Calculated properties

We ran r²SCAN on BaSrSTe (R3m) and found that its V/N is 35.2 Å³/atom.
When NbAgCu$_{4}$ (F$\bar{4}$3m) is calculated with r²SCAN (remark: without LO-TO splitting), the highest phonon wavenumber at q = 0 (without LO–TO splitting) is 355 1/cm.
We ran r²SCAN on AcAg$_{2}$BS$_{4}$ (I222) (uniaxially strained by -3.6% along [100], zero transverse strain) and found that its mean distance to the closest neighbouring atom is 2.217 angstrom, its shortest bond length from Ag to its first coordination sphere is 2.512 angstrom and its maximum first-shell bond length around silver is 2.541 angstrom.
We ran PET-OMat-S (machine-learned potential) on VMoSiGe$_{3}$ (Cm) and found that its bulk modulus is 151 GPa.